Calculated properties

With r2SCAN, we obtain for a neutral N-on-C antisite defect (N_{C}) in MoHfCN (P3m1) (36-atom cell, from the pure elements) a defect formation energy of -1.57 eV.
Calculations on Li2ClF (P4/mmm) with PBEsol yield a ⟨ε∞⟩ of 2.605, a static refractive index n(0) averaged over directions of 1.614 and a birefringence (ne − no) of -0.039.
Calculations on TaGeSi (I4mm) with PBE yield an atomic volume of 15.6 Å3/atom.
Calculations on the (10-10) surface of Ta2Nb2BC (P-3m1) (5.4 Å film) with LDA yield an average nearest-neighbor distance ⟨dNN⟩ of 2.229 Å, a film thickness (nucleus to nucleus) of 4.522 Å and a shortest interatomic distance d_min of 2.163 Å.
With PBE, we obtain for carborundum (Pm) a D(E) averaged from about 0.4 eV below to about 0.4 eV above EF of 0.101 states/eV per atom.
With LDA, we obtain for a neutral Hf-on-vanadium antisite defect (Hf_{V}) in VHfH4 (R-3m) (24-atom cell, from the pure elements) (remark: doubtful: it includes the strain energy of another functional's geometry) a defect formation energy of -1.30 eV.
With PBEsol, we obtain for a (1 1 0)-oriented rock-salt scandium(III) nitride surface (11.1 Å film) a γ_surf of 2.96 J m-2.
With PBE, we obtain for CrNa4SO8 (Amm2) (remark: doubtful) a conduction-band effective mass of 4.26 mₑ.
Calculations on indium(II) sulfide (P63/mmc) with LDA yield a theoretical energy band gap of 0.61 eV. Experimentally, InS (orthorhombic, Pnnm) has a band gap of 2.07 eV (4.2 K).
Calculations on the (11-20) surface of Ga3PAsSb (P3m1) (6.2 Å film) with PBE yield an ionization potential (IP) of 5.00 eV.
Calculations on Ga2In2As3Sb (P1) with r2SCAN yield a theoretical energy separation between the highest filled and lowest empty states of 0.038 eV.
With PBEsol, we obtain for MoTiN2 (P-6m2) an a of 2.841 Å, a cell parameter along the c axis of 5.528 Å, a volumetric mass density of 7.386 g/cm³, an average nearest-neighbor distance ⟨dNN⟩ of 2.137 Å and a shortest interatomic distance d_min of 2.128 Å.
With PBE, we obtain for the (11-20) surface of Ga2AlSb3 (P3m1) (6.5 Å film) (remark: doubtful: it includes the strain energy of another functional's geometry) a γ_surf of 0.49 J m-2.
With LDA, we obtain for Rb2BiAsO6 (Fm-3m) a theoretical energy band gap of 0.00 eV.
Calculations on a (1 0 1)-oriented C16 CuAl2 surface (3.7 Å film) with optB88-vdW yield a D(E) averaged from about 0.2 eV below to about 0.2 eV above EF of 0.503 states/eV per atom.
With PET-OMat-S (machine-learned potential), we obtain for GaIn2Sb3 (I-4m2) a shear modulus (VRH average) of 19.42 GPa, a Hill Young's modulus EH of 49.61 GPa, a C11 of 66.47 GPa, a C12 of 15.55 GPa, a C13 of 28.95 GPa and a C33 of 54.09 GPa.
Calculations on neutral interstitial Al (Al_{i}) in aluminium arsenide (Pa-3) (32-atom cell, Al-rich) with PET-OMAD-S+D3(BJ) (machine-learned potential) yield a defect formation energy of 1.97 eV.
Calculations on Ge substituting for P (Ge_{P}) in B3N2P (P3m1) (1 in 4) with LDA yield a D(E) averaged from about 0.4 eV below to about 0.4 eV above EF of 0.071 states/eV per atom.
With PBE, we obtain for MoSnW2S8 (Pmm2) (remark: doubtful: it includes the strain energy of another functional's geometry) a mixing energy relative to WMoS4 and WSnS4 in the P-6m2 structure of 92.15 meV/atom.
Calculations on a (0 1 0)-oriented MoW surface (Cmmm) (6.7 Å film) with PBE (remark: doubtful) yield a D(E) averaged from about 0.2 eV below to about 0.2 eV above EF of 1.083 states/eV per atom.
Calculations on a (1 1 0)-oriented CdSiBi2 surface (I-42d) (9.2 Å film) with r2SCAN yield an ionization potential (IP) of 4.37 eV.
With PBE+D3, we obtain for Cd substituting for Al (site 3 of 4) in Al4Se3S (P3m1) (1 in 16) (remark: doubtful) a total magnetic moment per cell of 0.901 μ_B.
With r2SCAN+D4, we obtain for the (101) surface of LuBa2Cu3O6 (P4/mmm) (3.6 Å film) (remark: doubtful: it includes the strain energy of another functional's geometry) a γ_surf of 1.09 J m-2.
Calculations on a (001)-oriented film of CoIrSi2 (about 9 Å thick) with PBE yield an a of 4.599 Å, a b lattice parameter of 4.633 Å, an average nearest-neighbor distance ⟨dNN⟩ of 2.358 Å and a z_max − z_min of the atomic positions of 7.560 Å.
Calculations on a neutral Ge vacancy defect (Vac_{Ge}) (site 3 of 5) in Ge5Si9 (Cm) (42-atom cell, Si-rich) with PBEsol (remark: doubtful: it includes the strain energy of another functional's geometry) yield a defect formation energy of 2.10 eV.
Calculations on cubic aluminium nitride (F-43m) with PBE yield an a of 4.406 Å. Experimentally, AlN (F-43m) has a = 4.38 Å (zincblende, 298 K).
With rev-vdW-DF2, we obtain for a sheet of Cu2WS2Se2 (Fmm2) (1 layer) a harmonic average of the effective mass of holes over crystal directions of 0.492 mₑ.
Calculations on a (001)-oriented film of elemental tantalum (about 13 Å thick, with In for the outermost Ta) with LDA (VWN) yield a D(E) averaged from about 0.2 eV below to about 0.2 eV above EF of 0.754 states/eV per atom.
With PBEsol, we obtain for Al2CoRu (P4/mmm) a D(E) averaged from about 0.2 eV below to about 0.2 eV above EF of 0.597 states/eV per atom and an avg. Fermi velocity vF of 3.790 10⁵ m/s.
Calculations on SnPtSe4 (P2/m) with optB88-vdW yield a D(E) averaged from about 0.4 eV below to about 0.4 eV above EF of 0.137 states/eV per atom.
Calculations on a (0 0 1)-oriented fcc cobalt metal surface (5.2 Å film) with PBEsol yield a work function of 4.86 eV. Measurements on Co (fcc, Fm-3m) find a work function of 5 eV.
Calculations on Ni2Co2W3Fe (Cmm2) with PBEsol yield a volumetric mass density of 14.27 g/cm³, an average nearest-neighbor distance ⟨dNN⟩ of 2.541 Å, an a of 5.196 Å, a b lattice parameter of 7.309 Å, a cell parameter along the c axis of 5.165 Å and a mean W–neighbor distance (12 nearest neighbors) of 2.591 Å.